## WS3 [P6/mmm], at 1 GPa
r2SCAN results
near-Fermi-level density of states (DOS, window half-width ≈ 0.4 eV): 0.464 states/eV per atom

## MgHg₂S₂Se [#156]
SevenNet-0 (machine-learned potential) results
elastic tensor component C44: 7.60 GPa

## TlGaTe2 [P-6m2]
PBE+D3(BJ) results
near-Fermi-level density of states (DOS, window half-width ≈ 0.2 eV): 0.104 states/eV per atom

## Sr₂ZrRuO₆ [#12]
PBE results
magnetization M: 0.20 Bohr magnetons per atom